DFT results

[PET-OMat-S (machine-learned potential)] Sr2Zn2In2Al3Ga (C2): formation energy = -0.3 eV per atom
[PBEsol] MgSc2SiO6 (R3): formation energy = -3.2 eV per atom
[RPA@r²SCAN] Ti3ZrF8 (No. 160): formation energy = -2.9 eV per atom
[LDA] Sc3ZrTi2Co6 (Cmmm) (remark: doubtful: it includes the strain energy of another functional's geometry): formation energy = -0.4 eV per atom
[LDA] Al2SSe2 (No. 12): formation energy = -1.0 eV per atom
[MS1] Ca3SnF2 (Cmcm): formation energy = -2.3 eV per atom
[PBEsol] Rh6TiW (No. 187): formation energy = -0.5 eV per atom
[PBEsol] AgPtW6 (No. 200): formation energy = 0.2 eV per atom
[optB86b-vdW] HgCuAgGeSe4 (No. 82) (remark: doubtful: it includes the strain energy of another functional's geometry): formation energy = -0.2 eV per atom
[RPA@r²SCAN] AgScGeS4 (I-4): formation energy = -0.9 eV per atom
[PET-OMAD-S (machine-learned potential)] W3Ta2Mo (No. 35): formation energy = 0.0 eV per atom
[SevenNet-l3i5 (machine-learned potential)] HgZnGe2Bi4 (I-4): formation energy = 0.2 eV per atom
[PET-OMat-S (machine-learned potential)] AlTaNb (No. 74): formation energy = -0.1 eV per atom
[HSE06] Zn2CaBaGe2 (No. 164): formation energy = -0.6 eV per atom
[PBEsol+D3] Mg3ZnTe4 (Cm): formation energy = -0.7 eV per atom
[HSE06] W3Ti2C5 (No. 38) (remark: doubtful: it includes the strain energy of another functional's geometry): formation energy = -0.1 eV per atom
[r²SCAN] PtCaBN (No. 129): formation energy = -1.1 eV per atom
[r²SCAN+SOC] HgSn3Pb2Te6 (No. 8) (remark: doubtful: it includes the strain energy of another functional's geometry): formation energy = -0.3 eV per atom
[MACE-MPA-0+D3(BJ) (machine-learned potential)] CS2 (No. 205): formation energy = 0.2 eV per atom
[LDA] Ag2ScYS4 (No. 35): formation energy = -1.4 eV per atom
[PBEsol] HgCdSeTe (No. 156): formation energy = -0.3 eV per atom
[r²SCAN+rVV10] Hg2PCl2 (C2/m) (remark: doubtful: it includes the strain energy of another functional's geometry): formation energy = -0.6 eV per atom
[r²SCAN] ScPO4 (No. 14): formation energy = -2.7 eV per atom
[AM05] Al3FeTiZr (No. 160): formation energy = -0.4 eV per atom
[r²SCAN+D3(BJ)-ATM] Ag3Zn3Pt2La4 (No. 42): formation energy = -0.6 eV per atom
[LDA] MoNaLiO4 (No. 82): formation energy = -2.3 eV per atom
[PBEsol+D3(BJ)] Ge3Ga3Sb3SeS2 (No. 157) (remark: doubtful: it relaxed to a cell whose proportions differ from the given one's by over 8%): formation energy = -0.2 eV per atom
[r²SCAN] V2NbB6 (No. 191): formation energy = -0.7 eV per atom
[PBEsol] PbSnHf4As6 (No. 121): formation energy = -0.6 eV per atom
[HSE06] PdCsO6Cl (No. 149): formation energy = 0.0 eV per atom
[MACE-MPA-0 (machine-learned potential)] Zn2Hg2CdSe5 (No. 119): formation energy = -0.5 eV per atom
[optB88-vdW] La2Si (No. 63): formation energy = -0.5 eV per atom